ordered Sr0.5Ca0.5O2 in P2/c, monoclinic; HSE (remark: without LO-TO splitting); ω_max(Γ) 951 1/cm
As4Na7Ta in Pmn21, orthorhombic; r²SCAN+rVV10; enthalpy of formation -0.6 eV/atom
Na2PtS2 in Cmc21, orthorhombic; HSE; calculated smallest direct gap 2.80 eV
Mg5CuAg3 in P-31m; r²SCAN; lowest plasma energy E_p over electric-field directions 6.81 eV; intermediate-to-maximum principal plasma frequency ratio 1
Br2Cl4Cs2CuGe in I4/mmm, tetragonal, non-spin-polarized; r²SCAN+rVV10; density 4.38 g/cm^3; energy of cohesion 3.21 eV/atom; DOS at E_F 0.126 per eV per atom
LiNbF6 in R-3; r²SCAN; ε_∞ 2.30
ZrIn3SiTe in P4/nmm; r²SCAN; density 6.72 g/cm^3; energy of cohesion 3.72 eV/atom; DOS at E_F 0.33 per eV per atom
Be4Cu3Pt in Im-3m, cubic; PBEsol with the coupling to phonons; Sommerfeld coefficient 8.86 mJ/(mol K²)